First-principles data

Within rev-vdW-DF2, an ordered monolayer of the thiol C18H38S (R-SH → RS* + H*, R = octadecyl, H* on a surface anion) on bare tetragonal SrTiO3(001), TiO2-ended (packing density 3.3 molecules/nm², 1 per supercell) (remark: this kind of calculation missed its lab check; such changes were mostly too negative) is found to have a WF shift vs. uncoated substrate (flat-band vacuum-level step) of 0.17 eV.

An ordered monolayer of the thiol C10H5F17S (R-SH → RS* + ½ H2, R = 1H,1H,2H,2H-perfluorodecyl) on bare Pt(111) (3.75 molecules per nm², 1 per cell) was studied in BEEF-vdW on rev-vdW-DF2 geometries (remark: this kind of calculation missed its lab check; such changes were mostly too negative), where its work function shift ΔΦ on coating equals -0.29 eV.

Within rev-vdW-DF2, an ordered monolayer of the aminosilane C15H36N2Si (O-H* + R-SiMe2(NMe2) → O-SiMe2R* + HNMe2, R = 11-aminoundecyl) on hydroxyl-terminated α-Al2O3(0001) (bridging OH, 15.3 nm⁻²) (packing density 2.56 molecules/nm², 2 per supercell) (remark: this kind of calculation missed its lab check; such changes were mostly too negative) is found to have a WF shift vs. uncoated substrate (flat-band vacuum-level step) of 0.49 eV.

Within r2SCAN+rVV10 on rev-vdW-DF2 geometries, an ordered monolayer of the thiol C11H22S (R-SH → RS* + H*, R = undec-10-enyl, H* on a surface anion) on bare GaN(10-10) (3.04 molecules per nm², 1 per cell) (remark: this kind of calculation missed its lab check; such changes were mostly too negative) is found to have a WF shift vs. uncoated substrate (flat-band vacuum-level step) of 0.07 eV.

An ordered monolayer of the alcohol C18H38O (R-OH → RO* + ½ H2, R = octadecyl) on clean Rh(111) single-crystal surface (packing density 5.36 molecules/nm², 1 per supercell) was studied in rev-vdW-DF2 (remark: this kind of calculation missed its lab check; such changes were mostly too negative), where its work function shift ΔΦ on coating equals -1.66 eV.

Within BEEF-vdW on rev-vdW-DF2 geometries, an ordered monolayer of the phosphonic acid C8H19O3P (R-PO(OH)2 → RPO3H* + H*, R = octyl, H* on a surface anion) on uncoated rutile-phase SnO2(110) (packing density 3.11 molecules/nm², 2 per supercell) (remark: this kind of calculation missed its lab check; sensitive to the slab's thickness; such changes were mostly too negative; a proton has passed between the heads, so the equation gives their average form) is found to have a WF shift vs. uncoated substrate (flat-band vacuum-level step) of -1.31 eV.

Within optB88-vdW on rev-vdW-DF2 geometries, an ordered monolayer of the alkyne C6H10 (R-C≡CH → RCC* + ½ H2, R = butyl) on clean Ir(111) single-crystal surface (packing density 4.49 molecules/nm², 2 per supercell) (remark: this kind of calculation missed its lab check; such changes were mostly too negative; noisy by about 0.05 eV) is found to have a work function shift ΔΦ on coating of -2.21 eV.

Within BEEF-vdW on rev-vdW-DF2 geometries, an ordered monolayer of the amine C18H39N (R-NH2 → RNH2*, R = octadecyl) on adsorbate-free AlN(10-10) (packing density 2.59 molecules/nm², 2 per supercell) (remark: this kind of calculation missed its lab check; such changes were mostly too negative; protons moved, so the layer isn't quite the equation's product) is found to have a WF shift vs. uncoated substrate (flat-band vacuum-level step) of -0.83 eV.

Within rev-vdW-DF2, an ordered monolayer of the carboxylic acid C12H22O2 (R-COOH → RCOO* + ½ H2, R = undec-10-enyl) on clean Mo(110) single-crystal surface (packing density 3.58 molecules/nm², 1 per supercell) (remark: this kind of calculation missed its lab check; such changes were mostly too negative; a carboxylate has bent over, and binds through its carbon too) is found to have a work function shift ΔΦ on coating of -0.60 eV.

Within BEEF-vdW on rev-vdW-DF2 geometries, an ordered monolayer of the phosphonic acid C11H25O3P (R-PO(OH)2 → RPO3H* + ½ H2, R = undecyl) on bare Ni(111) (4.81 molecules per nm², 1 per cell) (remark: this kind of calculation missed its lab check; such changes were mostly too negative) is found to have a work function shift ΔΦ on coating of -1.13 eV.

Within BEEF-vdW on rev-vdW-DF2 geometries, an ordered monolayer of the thiol C2H6S (R-SH → RS* + H*, R = ethyl, H* on a surface anion) on bare rutile TiO2(110) (5.23 molecules per nm², 2 per cell) (remark: this kind of calculation missed its lab check; sensitive to the slab's thickness; such changes were mostly too negative; not every molecule is bonded to the surface; protons moved, so the layer isn't quite the equation's product) is found to have a WF shift vs. uncoated substrate (flat-band vacuum-level step) of -0.25 eV.

Within r2SCAN+rVV10 on rev-vdW-DF2 geometries, an ordered monolayer of the amine C6H7N (R-NH2 → RNH2*, R = phenyl) on clean Ta(110) single-crystal surface (packing density 4.35 molecules/nm², 2 per supercell) (remark: this kind of calculation missed its lab check; such changes were mostly too negative; not every molecule is bonded to the surface; a ring has leant over, and binds through its carbons) is found to have a work function shift ΔΦ on coating of -1.91 eV.

An ordered monolayer of the phosphonic acid C6H7O3P (R-PO(OH)2 → RPO3H* + ½ H2, R = phenyl) on clean Cu(110) single-crystal surface (packing density 4.46 molecules/nm², 2 per supercell) was studied in rev-vdW-DF2 (remark: this kind of calculation missed its lab check; such changes were mostly too negative; a thicker slab binds a little more weakly; a proton has passed between the heads, so the equation gives their average form), where its work function shift ΔΦ on coating equals -1.32 eV.

Within rev-vdW-DF2, an ordered monolayer of the phosphonic acid C12H11O3P (R-PO(OH)2 → RPO3H* + H*, R = biphenyl-4-yl, H* on a surface anion) on bare (-111)-oriented monoclinic ZrO2 surface (packing density 2.25 molecules/nm², 1 per supercell) (remark: this kind of calculation missed its lab check; such changes were mostly too negative; protons moved, so the layer isn't quite the equation's product) is found to have a WF shift vs. uncoated substrate (flat-band vacuum-level step) of -1.28 eV.

An ordered monolayer of the carboxylic acid C13H26O2 (R-COOH → RCOO* + H*, R = dodecyl, H* on a surface anion) on bare ZnO(10-10) in the wurtzite structure (packing density 2.98 molecules/nm², 1 per supercell) was studied in BEEF-vdW on rev-vdW-DF2 geometries (remark: this kind of calculation missed its lab check; such changes were mostly too negative), where its WF shift vs. uncoated substrate (flat-band vacuum-level step) equals -0.70 eV.

An ordered monolayer of the phosphonic acid C6H2F5O3P (R-PO(OH)2 → RPO3H* + ½ H2, R = pentafluorophenyl) on clean Ag(111) single-crystal surface (packing density 2.78 molecules/nm², 1 per supercell) was studied in optB88-vdW on rev-vdW-DF2 geometries (remark: this kind of calculation missed its lab check; such changes were mostly too negative; noisy by about 0.05 eV), where its work function shift ΔΦ on coating equals 0.76 eV.